| Compound | Space group | System | Method | Surface energy γ [J/m^2] |
|---|---|---|---|---|
| Hf2AlC MAX phase | P63/mmc | (10-11) surface | r²SCAN | 2.18 |